Calculated properties

Be-doped rock-salt MgO (2 Be replacing Mg in 16 formula units) (single quasirandom configuration, fully relaxed at zero pressure) was studied in r2SCAN+rVV10 (remark: not checked against measurements), where its E − [0.875 E(rs-MgO) + 0.125 E(wz-BeO)] equals 184.1 meV per formula unit.